DFT results

Sc–Cu pair (neutral atoms, isolated), b = 0 trajectory on the lowest electronic state found, as a function of relative translational energy / scalar-relativistic ωB97M-V (remark: not checked against measurements) / closest-approach distance at 1 eV: 1.847 Å / closest-approach distance at 3 eV: 1.683 Å / closest-approach distance at 10 eV: 1.427 Å / closest-approach distance at 30 eV: 1.189 Å / closest-approach distance at 100 eV: 0.932 Å / closest-approach distance at 300 eV: 0.709 Å
silicon (Si) [Fd3̄m], Si-site Al impurity at the 30-degree Shockley partial dislocation, Burgers vector 1/6⟨112⟩, line along ⟨110⟩, glide plane (111), core structure: glide set, with its core atoms paired along the line, one defect per 15.4 Å of line / r²SCAN / nearest-neighbour distance of Al in the bulk, charge state -1: 2.41 Å / Löwdin charge of Al in the bulk, charge state -1: 0.04 e
clean surface of InGaZnO₄ in the amorphous phase, surface Zn atom (bonded to 3 O, and to N of the adsorbate; 1.4 Å below the adsorbate-free surface's top heavy atom) beside intact adsorbed Ta(NMe2)5, surface concentration Γ = 0.86 nm⁻² / r2SCAN ΔSCF on r2SCAN+rVV10 geometries (remark: its lab check passed, but had no case like this; one small patch, and a learned potential made the glass; partly dissociated, with a bond stretched by over 18%; at best metastable, as a reacted form is lower; a bond of the surface opens) / E_B(Zn 2p3/2) − E_B(substrate Zn 2p3/2): -0.29 eV / initial-state contribution to the substrate-referenced zinc 2p3/2 binding-energy shift: -0.14 eV / final-state component of the Zn 2p3/2 CLS (referenced to the substrate line): -0.15 eV
Ag–Lu pair (neutral atoms, isolated), lowest-energy state found, with respect to the isolated atoms / scalar-relativistic MP2 (remark: not checked against measurements) / interaction energy at a separation of 2.4 Å: -1.987 eV
amorphous Si₃N₄ film surface with NH₂ and NH site densities of 4.3 and 4.3 nm⁻², respectively, methylsilane adsorbed, 1.16 nm² periodic slab model / r2SCAN+rVV10 (remark: not checked against measurements; one patch of a glass that a learned potential made; the slab has a lower form) / energy of molecular adsorption, with negative values meaning bound: -0.40 eV
Hf3Al2 [P42/mnm] / r2SCAN+rVV10//rev-vdW-DF2 (remark: not checked against measurements) / temperature-dependent free energy of formation evaluated at 200 °C in the harmonic approximation: -0.368 eV/atom / temperature-dependent free energy of formation evaluated at 300 °C in the harmonic approximation: -0.366 eV/atom / temperature-dependent free energy of formation evaluated at 400 °C in the harmonic approximation: -0.364 eV/atom
Sr/Zr co-substituted wurtzite GaN with cation-site fractions of 8.33% Sr and 8.33% Zr, fully relaxed, one Ga₄₀Sr₄Zr₄N₄₈ SQS, lowest unconstrained polarization switching pathway found for 48 f.u. / HSE06 on r2SCAN+rVV10 geometries (remark: not checked against measurements) / energy barrier for polarization reversal: 84.9 meV per formula unit
clean RuAl(110), I atom (bonded to 2 Ru of the surface; one of 3 alike) of reacted SiI4 (split into ISi (on Ru) and 3 × I (on Ru)), surface concentration Γ = 1.00 nm⁻² / PBEsol ΔSCF on r2SCAN+rVV10 geometries (remark: not checked against measurements; other products may be lower) / ΔBE(I 3d5/2) vs. I bonded to Si in SiI₄(g) (adsorbate-free surface work function Φ added): -2.04 eV